Calculated properties

WMoSe4 (No. 51)
functional: rev-vdW-DF2
remark: doubtful
electron band mass: 0.67 m0